Computed values

- tetragonal SmCuAl₃ in No. 107, (110) face: r2SCAN γ$_{surf}$ 1.5 J m⁻²
- SnAgLa$_{3}$Se$_{7}$(10-10) slab in P6$_{3}$, No. 173: r2SCAN+rVV10 γ$_{surf}$ 0.7 J m⁻²